{"compound": "germanium oxide (GeO₂)", "space_group": "C2/m, monoclinic", "system": "(0 0 1) slab, 15.1 Å film", "method": "PBEsol", "surface energy γ [J/m2]": 0.61}